Calculated properties

PET-OMat-S (machine-learned potential) gives orthorhombic intermetallic EuZnIn (space group Imm2) an atomic volume of 25.6 Å3/atom.